Calculated properties

Calculations on TiPd2Pt in Amm2 with DFT (r2SCAN) yield a real permittivity ε′ at 633 nm of 5.8 and an ε″(633 nm) of 43.